With ωB97M-V//r2SCAN+rVV10, we obtain for the reaction O-VOCl2* + H2O + H2O → O-VOCl(OH)* + HCl + H2O (co-reactant's ligand exchange; following O-H* + VOCl3 → O-VOCl2* + HCl; the grafted V is bonded to one O of the surface) on α-cristobalite SiO$_2$(101) surface with a single-silanol density of 4.9 nm⁻² (1.63 nm² slab cell) (remark: r2SCAN+rVV10 missed its lab check on barriers) a surface reaction barrier from the adsorbed reactant, E$_{act}$ of 0.78 eV, an E$_{TS}$ relative to separated reactants of -0.36 eV, a barrier for the back reaction of the adsorbed products of 0.19 eV and an energetic span of the reaction path, desorption included (largest rise from any state to a later one) of 1.24 eV.